Simulation summary

Calculations on Ag (space group Im-3m) with r2SCAN (remark: doubtful: it includes the strain energy of another functional's geometry) yield a structural energy difference ΔE relative to the fcc phase of 40.69 meV atom⁻¹.
With PBE+SOC, we obtain for hcp Pt (remark: doubtful: it includes the strain energy of another functional's geometry) a structural energy difference ΔE relative to the fcc phase of 58.30 meV atom⁻¹.
With LDA, we obtain for Th (space group Fm-3m) (started as I4/mmm) (remark: doubtful) a structural energy difference ΔE relative to the fcc phase of -19.11 meV atom⁻¹.
With PBEsol, we obtain for cubic Al (space group Im-3m, No. 229) (remark: doubtful) a structural energy difference ΔE relative to the fcc phase of 109.4 meV atom⁻¹.
With EAM (force field), we obtain for body-centered cubic Au a structural energy difference ΔE relative to the fcc phase of 60.78 meV atom⁻¹.
With PBE, we obtain for hcp Pd (remark: doubtful) a structural energy difference ΔE relative to the fcc phase of 26.41 meV atom⁻¹.
With revPBE, we obtain for hexagonal close-packed Ni (remark: doubtful: it includes the strain energy of another functional's geometry) a structural energy difference ΔE relative to the fcc phase of 28.09 meV atom⁻¹.